formula	symmetry	method	magnetic moment per atom [μ_B/atom]
Lu3SbF12	R3	r²SCAN	0.00